Computed values

When the dissociation of adsorbed SiH<sub>3</sub>Cl into adsorbed SiH<sub>3</sub> and Cl on CO-precovered Co/Si-terminated CoSi(100) (3.4 CO/nm²) (supercell area of 1.17 nm²) is calculated with rev-vdW-DF2 (remark: the barrier may be too high, as the path starts above the reactants' lowest state), the Si–Cl distance in the transition state, breaking bond is 2.63 Å, the abs(ν<sub>imag</sub>) at the TS, rigid slab is 78 1/cm, the Bader charge on the adsorbate in the transition state (net) is -0.30 e and the ZPE correction to the forward barrier is -0.02 eV.